DFT results

compound	case	method	remark	P_ion (formal charges) [μC/cm2]
SrTiO3 perovskite	(001) epilayer with 0% biaxial strain, sp. gr. P1, pseudocubic a ≤ b	LDA	not checked against measurements; functionals disagree on how polar it is; the cell is polar, so this may be a frozen ferroelectric's response; its symmetry isn't settled; omits the quantum motion that keeps real SrTiO3 non-polar	2.3
(Zn, Nb) co-doped SrTiO3 perovskite (1 Zn and 2 Nb on Ti sites per 4 f.u.)	lowest-energy configuration found, zero stress, space group P1, pseudocubic axes with a ≤ b ≤ c	LDA	not checked against measurements; the cell is polar, so this may be a frozen ferroelectric's response; omits the quantum motion that keeps real SrTiO3 non-polar; includes local shifts around the defects	6.8
rutile TiO2 with 1 Hf for Ti in 8 formula units	(001) film at +2% biaxial strain, space group C2, the ideal rutile cell's axes a ≤ b	LDA	not checked against measurements; functionals disagree on how polar it is; the cell is polar, so this may be a frozen ferroelectric's response; undoped rutile TiO2 comes out much too soft; includes local shifts around the defects	3.4
a (111) superlattice of perovskite SrTiO3 and BaTiO3	2 and 2 cation planes in turn, stress-free, space group Cm, pseudocubic axes a ≤ b ≤ c	r2SCAN+rVV10	not checked against measurements; the cell is polar, so this may be a frozen ferroelectric's response; omits the quantum motion that keeps real SrTiO3 non-polar	18.4
BaTiO3 perovskite	(111) film clamped to the lattice of SrRuO3, space group R3m, pseudocubic axes a ≤ b ≤ c	r2SCAN+rVV10	not checked against measurements; the cell is polar, so this may be a frozen ferroelectric's response	18.8
(111)-stacked superlattice of perovskite-structured SrTiO3 and BaTiO3	3 and 1 cation planes in turn, stress-free, space group Cm, pseudocubic axes a ≤ b ≤ c	r2SCAN+rVV10	not checked against measurements; the cell is polar, so this may be a frozen ferroelectric's response; omits the quantum motion that keeps real SrTiO3 non-polar	14.4
Ca-alloyed SrTiO3 perovskite with 4 Ca on the Sr sublattice per 8 formula units	single quasirandom Pm structure, (110) thin film at a biaxial misfit strain of 0%, pseudocubic lattice parameters a ≤ b	r2SCAN+rVV10	not checked against measurements; the perovskite cell's tilts and polarity may come from its cation order; for one orientation of the dopants; the cell is polar, so this may be a frozen ferroelectric's response; omits the quantum motion that keeps real SrTiO3 non-polar; includes local shifts around the defects	26.3
rutile (110) TiO2/GeO2 SL	1 and 3 cation planes in turn, stress-free, space group Pmmm, the ideal rutile cell's axes a ≤ b	r2SCAN+rVV10	not checked against measurements; functionals disagree on whether it's polar; undoped rutile TiO2 comes out much too soft	0.0
rutile TiO2 with 1 Mg for Ti and 1 O vacancy in 8 formula units	lowest arrangement found, (110) film at 0% biaxial strain, space group Cm, the ideal rutile cell's axes a ≤ b	GGA-PBEsol	not checked against measurements; for one orientation of the dopants; the cell is polar, so this may be a frozen ferroelectric's response; undoped rutile TiO2 comes out much too soft; includes local shifts around the defects	16.1
Mg-substituted anatase TiO2 with 1 Mg on the Ti sublattice and 1 vacancy on the O sublattice per 16 f.u.	zero-stress geometry in Pm, lowest-energy atomic arrangement found, directions of the perfect anatase cell, taking a ≤ b	GGA-PBEsol	not checked against measurements; the cell is polar, so this may be a frozen ferroelectric's response; includes local shifts around the defects	1.6
Mg-alloyed SrTiO3 perovskite with 1 Mg on the Sr sublattice per 8 formula units	stress-free, space group Amm2, pseudocubic axes a ≤ b ≤ c	GGA-PBEsol	not checked against measurements; the cell is polar, so this may be a frozen ferroelectric's response; omits the quantum motion that keeps real SrTiO3 non-polar; includes local shifts around the defects	29.8
RP-structured Sr4Ti3O10	(001) film at +2% biaxial strain, space group Aea2, the ideal Ruddlesden-Popper cell's axes a ≤ b	r2SCAN+rVV10	not checked against measurements; the cell is polar, so this may be a frozen ferroelectric's response	16.3
SrTiO3-based perovskite alloy with 4 Y on the Sr sublattice and 4 Al on the Ti sublattice per 8 formula units	SQS, no configurational averaging, zero stress, space group: P1, pseudocubic axes: a ≤ b ≤ c	GGA-PBEsol	not checked against measurements; the cell is polar, so this may be a frozen ferroelectric's response; omits the quantum motion that keeps real SrTiO3 non-polar; includes local shifts around the defects	1.9
rutile (110) TiO2/GeO2 SL	1 and 1 cation planes in turn, stress-free, space group Pmm2, the ideal rutile cell's axes a ≤ b	GGA-PBEsol	not checked against measurements; functionals disagree on whether it's polar; the cell is polar, so this may be a frozen ferroelectric's response; undoped rutile TiO2 comes out much too soft	3.9
perovskite BaTiO3	(001) film clamped to the lattice of SrMoO3, space group Cm, pseudocubic axes a ≤ b	LDA	not checked against measurements; the cell is polar, so this may be a frozen ferroelectric's response	17.2
CaTiO3 perovskite	(111) film at +2% biaxial strain, space group Pc, pseudocubic axes a ≤ b ≤ c	r2SCAN+rVV10	not checked against measurements; the cell is polar, so this may be a frozen ferroelectric's response	13.5
anatase cell of 8 TiO2 units with 2 of its Ti sites occupied by W and 1 left vacant	most stable configuration found, fully relaxed cell, P2 symmetry, ideal anatase axes with a ≤ b	GGA-PBEsol	not checked against measurements; the cell is polar, so this may be a frozen ferroelectric's response; includes local shifts around the defects	5.5
perovskite BaTiO3 with 2 Al substituting for Ti and 1 O vacancy per 8 formula units	lowest-energy configuration found, zero stress, space group P4mm, pseudocubic axes with a ≤ b ≤ c	LDA	not checked against measurements; the cell is polar, so this may be a frozen ferroelectric's response; includes local shifts around the defects	12.4
perovskite-phase SrTiO3 with 1 scandium substituted for titanium and 1 hydrogen interstitial for every 4 formula units	lowest-energy configuration found, zero stress, space group P1, pseudocubic axes with a ≤ b ≤ c	GGA-PBEsol	not checked against measurements; the cell is polar, so this may be a frozen ferroelectric's response; omits the quantum motion that keeps real SrTiO3 non-polar; includes local shifts around the defects	12.7
Hf-alloyed SrTiO3 perovskite with 1 Hf on the Ti sublattice per 4 formula units	(001) epilayer with +2% biaxial strain, sp. gr. P1, pseudocubic a ≤ b	LDA	not checked against measurements; for one orientation of the dopants; the cell is polar, so this may be a frozen ferroelectric's response; omits the quantum motion that keeps real SrTiO3 non-polar; includes local shifts around the defects	20.4
(Bi + Ta)-doped rutile TiO2 (8-f.u. cell, Ti sites substituted with 1 Bi and 1 Ta)	most stable of the configurations tested, unstressed, monoclinic Cm, axes as in ideal rutile with a ≤ b	LDA	not checked against measurements; the cell is polar, so this may be a frozen ferroelectric's response; undoped rutile TiO2 comes out much too soft; includes local shifts around the defects	17.3
anatase TiO2 co-doped with 1 Y substituting for Ti and 1 interstitial H per 8 formula units	most stable configuration found, fully relaxed cell, P1 symmetry, ideal anatase axes with a ≤ b	r2SCAN+rVV10	not checked against measurements; the cell is polar, so this may be a frozen ferroelectric's response; includes local shifts around the defects	5.8
PbZrO3 perovskite	space group R3c, zero stress, pseudocubic axes with a ≤ b ≤ c	r2SCAN+rVV10	not checked against measurements; the cell is polar, so this may be a frozen ferroelectric's response	42.4
(Mg, Nb) co-doped SrTiO3 perovskite (1 Mg and 2 Nb on Ti sites per 4 f.u.)	lowest-energy configuration found, zero stress, space group P1, pseudocubic axes with a ≤ b ≤ c	LDA	not checked against measurements; functionals disagree on how polar it is; the cell is polar, so this may be a frozen ferroelectric's response; omits the quantum motion that keeps real SrTiO3 non-polar; includes local shifts around the defects	4.0